Simulation summary

Calculations on the Ba–O complex in 8-nm-thick Al1Ga18In17N36 with HSE06 configuration-coordinate curves, with band edges from PBE+U shifted to HSE06 yield an energy barrier for electron capture of 0.180 eV. With HSE06 configuration-coordinate curves, we obtain for the Ba–O complex in 5-nm-thick Ga17In19N36 an energy barrier for electron capture of 0.0853 eV. With HSE06 configuration-coordinate curves, with band edges from PBE+U shifted to HSE06, we obtain for the Li–O complex in 20-nm-thick Ga20In16N36 an energy barrier for electron capture of 0.0924 eV.